First-principles data

InAlS3 [R32] | GGA-PBEsol | Debye temperature ΘD from the average sound velocity 371.9 K
BaSrHfTiO6 [Pmmm] | GGA-PBE | Debye temperature ΘD from the average sound velocity 537.1 K
LaSc2GaO6 [R3] | GGA-PBEsol | Debye temperature ΘD from the average sound velocity 520.5 K
BaSrZrTiO6 [I-4] | MACE-MPA-0+D3(BJ) (machine-learned potential) | Debye temperature ΘD from the average sound velocity 526.9 K